Calculated properties

Cr1 Fe1 Ge1 (F-43m)
functional: r²SCAN
magnetic moment per atom: 0.06 μB/atom